Calculated properties

compound	space group	system	theory	remark	result
K2ScTlCl6	R3	R3 order with 30% unlike pairs	PBEsol	-	energy difference ΔE with respect to the R3 arrangement having 100% dissimilar-atom pairs -0.717 meV/atom
β-Lu₂Si₂O₇	-	-	r2SCAN	-	bulk modulus K 158 GPa
TiCo₂As₂	P-3m1	uniaxial strain ε = +1.5% along [1-100]	MACE-MPA-0 (machine-learned potential)	-	strain energy 1.119 meV/atom; σ (uniaxial, tension positive) 1.604 GPa
CsReCl₆	R-3m	at p = 3 GPa	r2SCAN	-	net magnetization 0.25 μB per atom
Zr₃Cu₄SiGe	P-6	-	r²SCAN-L	doubtful: it includes the strain energy of another functional's geometry	formation energy -0.49 eV per atom
SrZrP₂O₈	P-3m1	-	BEEF-vdW	-	hole effective mass (harmonic mean over directions) 2.320 m0
SrMgLi₂Ga₂	P-3m1	-	PET-OMat-S (machine-learned potential)	-	formation energy -0.27 eV per atom
Be₂Cd₃SSe₄	Imm2	-	r2SCAN	without LO-TO splitting	highest phonon wavenumber at q = 0 (without LO–TO splitting) 502 cm^-1
Ni₄BGe	P4/mmm	constrained to the Ni₄BSi lattice	r2SCAN	-	calculated band gap 0.00 eV
Ba₂HgMoO₆	Fm-3m	-	LDA	-	atomic volume 14.4 Å^3/atom
Ni₇Cu₂	C2/m	-	MACE-MPA-0 (machine-learned potential)	-	atomic volume 11.1 Å^3/atom
Ta₂Ir₃Co₃	P-6m2	-	PET-OMat-S (machine-learned potential)	-	bulk modulus K 262 GPa
FeP₂S₄	C2/m	-	PBEsol	-	average distance from the P site to its 6 nearest neighbors 2.621 Å
Pt₄CuZn₃	I4/mmm	(110) in-plane biaxial strain of +1.5%	r2SCAN	-	atomic volume 14.3 Å^3/atom
Rb₂PbHfSe₄	P-1	ordered P-1 structure	evGW0@r²SCAN	-	calculated band gap 2.74 eV
PbBi₂S₄	Cmcm	-	PBEsol	doubtful	Im(ñ) at 589 nm 1.850
Mg₄SSe₂Te	Aem2	-	PET-OMat-S (machine-learned potential)	-	transverse elastic wave velocity in the polycrystal 2.268 km s⁻¹; ΘD (elastic) 250.7 K
B19 VPt	-	at p = 2.5 GPa	WC	-	density of states within about 0.2 eV of the Fermi energy 0.977 states/eV per atom; average vF 3.163 10⁵ m/s
MnV₄Co₂Pd	I4/mmm	-	PBEsol	-	density ρ 8.160 g cm⁻³; mean nearest-neighbour (NN) spacing 2.518 Å; cell length a 5.851 Å; lattice parameter c 5.741 Å; average distance from the V site to its 8 nearest neighbors 2.518 Å
BaSrAg2Te2F2	P4mm	-	GW (G0W0 from PBEsol)	-	calculated band gap 2.30 eV
C2H6Br5SeTa	Cmc21	+0.8% biaxial strain in the (100) plane	HSE06+D3(BJ)	doubtful	me* 3.37 m0
C₅H₈F₄N₂O	C2/c	at p = 1.5 GPa	DD-RSH-CAM	-	calculated band gap 9.87 eV
KSrHgSb	P-43m	-	HSE06	-	calculated minimum vertical band gap 1.458 eV; hole effective mass (harmonic mean over directions) 0.398 m0
LaLu₂Ni₄Zn₂	C2/m	-	r2SCAN	-	density of states within about 0.2 eV of the Fermi energy 0.606 states/eV per atom
MgTi2O4	Cmcm	+3% biaxial strain in the (001) plane	LDA	-	density of states within about 0.4 eV of the Fermi energy 0.468 states/eV per atom
Zr₃Ni₄Si₃Ge	Imm2	(001) in-plane biaxial strain of -3%	r2SCAN	-	maximum first-shell bond length around germanium 2.771 Å; relative change in the (001) interplanar spacing 2.205 %
UPdZn4	F-43m	-	r2SCAN	-	atomic volume 16.8 Å^3/atom
Au₆ZnGa	Cmmm	shear strain of +1.5% between the [010] and [100] directions	r2SCAN	-	mean nearest-neighbour (NN) spacing 2.751 Å; shortest Zn nearest-neighbour distance 2.704 Å; maximum first-shell bond length around zinc 3.073 Å
Hf6PtSn	R-3	-	PET-MAD-S 1.6 (machine-learned potential)	-	atomic volume 20.4 Å^3/atom
W₂Mo₅Co	Pmmm	-	EAM (force field)	-	bulk modulus K 268 GPa
WVS₄	R3m	-	PBEsol+DMFT	-	largest paramagnetic-state d-shell local moment at long times 0.472 Bohr magnetons; largest unscreened (instantaneous) d-shell local moment 1.813 Bohr magnetons; quasiparticle mass enhancement 1/Z 1.453
C₂CdN₂Se₂	P2₁/c	-	PET-MAD-S 1.6+D3(BJ) (machine-learned potential)	-	atomic volume 20.1 Å^3/atom